DFT results

Within r2SCAN+U, trigonal RbTlUBr6 (space group P-31c) is found to have a field gradient Vzz (Br) of 8.83 ×10²¹ V/m², a field gradient's asymmetry (Br) of 0.76, a quadrupole coupling size (Br) of 65.9 MHz and a highest NQR line (Br) of 36.0 MHz. Within r2SCAN+rVV10, orthorhombic C3H10Cl2N2Pd (space group Pbcm) is found to have a field gradient Vzz (N) of -3.06 ×10²¹ V/m², a field gradient's asymmetry (N) of 0.74, a quadrupole coupling size (N) of 1.51 MHz, a highest NQR line (N) of 1.42 MHz, a field gradient Vzz (Cl) of 14.5 ×10²¹ V/m² and a field gradient's asymmetry (Cl) of 0.20.